Formula; Symmetry; Case; Theory; Remark; Result
diamond cubic Si; Fd-3m; S on Si's site next to interstitial Ni, net spin 1 μB at charge +1 and 0 μB at charge 0, in a metastable form at charge +1; HISS; "it has rearranged away from the named sites; such values missed their lab check"; "relaxation energy (charge +1, from the geometry of charge 0) 0.25 eV; Huang Rhys factor (charge +1, from the geometry of charge 0) 17; effective phonon energy (charge +1, along the +1/0 configuration coordinate) 15 meV; relaxation energy (charge 0, from the geometry of charge +1) 0.28 eV; Huang Rhys factor (charge 0, from the geometry of charge +1) 14; effective phonon energy (charge 0, along the +1/0 configuration coordinate) 20 meV"
InGaZnO4 (IGZO); P2/m; oxygen interstitial, cation-ordered structure, total magnetic moment 0 μB for q = +2 and 1 μB for q = +1; r2SCAN meta-GGA; "one charge would lose its carrier to a band; from an extrapolated curve; such values missed their lab check"; "relaxation energy (charge +2, from the geometry of charge +1) 0.49 eV; relaxation energy (charge +1, from the geometry of charge +2) 3.51 eV"
4H-SiC; P63mc; Ni on Si's site, on the hexagonal site of Si, net spin 1 μB at charge +1 and 2 μB at charge 0; DD-r2SCAN; such values missed their lab check; "relaxation energy (charge +1, from the geometry of charge 0) 0.27 eV; Huang Rhys factor (charge +1, from the geometry of charge 0) 4.1; effective phonon energy (charge +1, along the +1/0 configuration coordinate) 53 meV; relaxation energy (charge 0, from the geometry of charge +1) 0.29 eV; Huang Rhys factor (charge 0, from the geometry of charge +1) 4.3; effective phonon energy (charge 0, along the +1/0 configuration coordinate) 57 meV"
alpha-quartz silica; -; substitutional osmium on the silicon site, total spin moment of 2 μB in the 0 charge state and 3 μB in the -1 charge state, with a metastable structure in the 0 charge state; DD-r2SCAN; "a lower electronic state was found; such values missed their lab check"; "relaxation energy (charge 0, from the geometry of charge -1) 1.47 eV; Huang Rhys factor (charge 0, from the geometry of charge -1) 39; effective phonon energy (charge 0, along the 0/-1 configuration coordinate) 31 meV; relaxation energy (charge -1, from the geometry of charge 0) 1.53 eV; Huang Rhys factor (charge -1, from the geometry of charge 0) 39; effective phonon energy (charge -1, along the 0/-1 configuration coordinate) 33 meV"